First-principles data

r²SCAN gives rhombohedral Th3PuO8 (#166) a conduction-band effective mass parallel to the ab plane of 6.2 m0.
r²SCAN gives trigonal CsLiHfF6 (#163) an electron effective mass mn* (density of states) of 0.60 m0, a CB effective density of states at 300 K of 1.2e+19 cm⁻³, an energy of the next conduction band above the lowest one of 0.47 eV, a hole effective mass mh* of 4.4 m0, an effective hole mass for density of states calculations of 3.6 m0 and an effective density of states for holes at T = 300 K of 1.7e+20 cm⁻³.
r²SCAN gives tetragonal Sc2Ni2Pt (#127) a 3d orbital population per Sc atom (occupied states) of 1.9, a DOS-weighted average of E − EF over occupied Sc 3d states of -2.55 eV, a 3d orbital population per Ni atom (occupied states) of 8.9, a DOS-weighted average of E − EF over occupied Ni 3d states of -2.07 eV, a 5d orbital population per Pt atom (occupied states) of 9.1 and a DOS-weighted average of E − EF over occupied Pt 5d states of -3.37 eV.
r2SCAN+rVV10 predicts that HfBr4 (P2/c) has a splitting of the top two valence bands of 0.00 eV.
r²SCAN gives tetragonal VPt6Ag (#123) an elastic shear modulus of 83.2 GPa, an E-modulus of 224 GPa, a ν of 0.34, a mass density of 18.2 g/cm3, a bulk modulus under hydrostatic loading of 237 GPa and a universal anisotropy index A^U of 0.27.
r²SCAN predicts that monoclinic AgGa2Al6 (#15) has a 3p orbital population per Al atom (occupied states) of 2.0 and a DOS-weighted average of E − EF over occupied Al 3p states of -4.29 eV.
r²SCAN predicts that orthorhombic Au3GeBi (#74) has a worst-axis resistivity scaling figure of merit ρ0 × λ of 34.6 ×10⁻¹⁶ Ω m².
r²SCAN predicts that tetragonal ordered Sc2Mg0.5Zn2.5 (#123) has an elastic shear modulus of 45.9 GPa, an E-modulus of 115 GPa, a ν of 0.25, a mass density of 4.83 g/cm3, a bulk modulus under hydrostatic loading of 75.7 GPa and a universal anisotropy index A^U of 1.3.
r2SCAN+U predicts that orthorhombic Li2UF5 (#59) has a ΔEf of -3.5 eV per atom.
r²SCAN gives Fe2WGa (Fm-3m) a nearest-neighbour Fe–Ga distance of 2.56 angstrom and a nearest-neighbour Fe–W distance of 2.56 angstrom.
r²SCAN predicts that La2Pd3Cu (Pmm2) has a 3d orbital population per Cu atom (occupied states) of 9.7 and a DOS-weighted average of E − EF over occupied Cu 3d states of -2.80 eV.
r²SCAN predicts that tetragonal Ca2TiPt4Ge3 (#115) has an elastic shear modulus of 39.7 GPa, an E-modulus of 108 GPa, a ν of 0.36, a mass density of 10.1 g/cm3, a bulk modulus under hydrostatic loading of 125 GPa and a universal anisotropy index A^U of 0.21.
r²SCAN gives Hf5Ir3 (P6122) an average partial charge on hafnium by Bader partitioning of 1.44 e and an average partial charge on iridium by Bader partitioning of -2.40 e.
r²SCAN predicts that orthorhombic YNiPt (#74) has an imaginary part of the interband dielectric function at 3 eV of 13 and an imaginary part of the interband dielectric function at 5 eV of 7.0.
r2SCAN + spin-orbit coupling predicts that rhombohedral SrCa8Bi6 (#148) has a spin splitting ΔEVB of 0.00 meV, a valence-band spin-splitting strength αv of 0.00 eV Å, a spin splitting of the conduction band of 0.00 meV and a CB spin-splitting coefficient α of 0.00 eV Å.
r²SCAN predicts that rhombohedral Sc4RhPd2Ag (#166) has an energy width ΔE of the hyperbolic window of 0.00 eV and a mean imaginary part of the interband dielectric function from 800 to 2500 nm of 27.